* amorphous HfO2 with 6.7 OH/nm², reaction Hf(NEtMe)4 → HfC12H32N4(H)* (in which the surface's O-H bond parts, with what it took from the surface in brackets; Hf(NEtMe)4 = tetrakis(ethylmethylamido)hafnium) at a full inhibitor layer of bis(dimethylamino)dimethylsilane (bound by SiMe2(NMe2)2 + H* → SiC4H12N* + C2H7N; 1.7 per nm²), 1.19 nm² cell, gas at 10 Pa: transition-state theory on optB88-vdW//r²SCAN+rVV10 (remark: not checked against measurements; a product has no bond to the surface, and might desorb; one patch of a glass that a learned potential made; with estimated vibrations) log10 of the reverse rate constant in s⁻¹ at 250 °C 11.0
* W(110) (clean surface), reaction [C7H17NO2Si]H* + Hf(NMe2)4 → [C7H17NO2Si]Hf(NMe2)3* + HNMe2 (Hf(NMe2)4 = tetrakis(dimethylamido)hafnium) at a full inhibitor layer of (3-aminopropyl)triethoxysilane (bound by APTES → SiC7H18NO2* + C2H5O*; 1.3 per nm²), 1.48 nm² cell, gas at 10 Pa: transition-state theory on optB88-vdW//r²SCAN+rVV10 (remark: not checked against measurements; its electronic state is in doubt; the reference layer relaxed to a lower form; with estimated vibrations) Ea(from adsorbed state, 250 °C) in the Arrhenius rate law 0.65 eV, log10[k(250 °C)/s⁻¹] for the adsorbed precursor state reacting 2.3